First-principles data

We ran GGA-PBEsol on a neutral oxygen vacancy (V_O) in cadmium hafnate (CdHfO3) (R3c) (70-atom cell, from the pure elements) and found that its defect formation energy is 4.6 eV. We ran PET-OMat-S (machine-learned potential) on a neutral titanium vacancy (V_Ti) (site 1 of 2) in ordered TiSi0.5Ge0.5 (Pmmm) (32-atom cell, from the pure elements) and found that its defect formation energy is 1.9 eV.